Computed values

tetragonal Al5Co4Ir in P4/mmm by HSE06 hybrid DFT => mean density of states in a window of roughly ±0.2 eV centred on E_F 0.224 states/eV per atom
trigonal FeBaSbO6 in P312, AFM stacking of FM (10-11) layers by DFT (PBEsol) => highest spin moment of any atom 2.244 μ_B, ΔE relative to the FM-initialized calculation -15.50 meV per Fe atom